First-principles data

| formula | symmetry | case | functional | calculated widest gap near the Fermi level [eV] | calculated gap between filled and empty levels [eV] | measured |
|---|---|---|---|---|---|---|
| spinel silicon nitride | - | - | HSEsol | 4.534 | 4.534 | band gap 5.05 eV (γ, spinel) |
| ScSb3Se4Te2 | Cm | neutral Se vacancy (next to 3 Sb and 3 Sc), 30-atom cell | PBEsol0 | 1.083 | 1.083 | - |
| rutile magnesium fluoride | P42/mnm, No. 136 | H_F, 1-in-16 replacement | PBE0@PBE | 8.345 | 8.345 | undoped MgF2 (P42/mnm): band gap 12.2 eV |
| Zr3PtS8 | R-3m | neutral Pt-on-Zr antisite, 24-atom cell | GGA-PBE | 0.556 | 0.556 | - |
| monoclinic CaGa4O7 | C2/c, No. 15 | V_Ga (q = 0) (site 2 of 2), supercell of 24 atoms | r2SCAN meta-GGA | 1.943 | 1.039 | - |
| wurtzite aluminum nitride | - | +2.4% biaxial strain in the (0001) plane | GGA-PBE | 3.697 | 3.697 | unstrained AlN (P63mc): band gap 6.3 eV (direct) |
| monoclinic Ge2O6Sn | C2/c, No. 15 | - | AM05 | 2.428 | 2.428 | - |
| tetragonal ordered Hf0.25Ti0.25Zr0.5O2 | I-42m, No. 121 | Hf_Zr (q = 0), supercell of 48 atoms | HSEsol | 5.062 | 5.062 | - |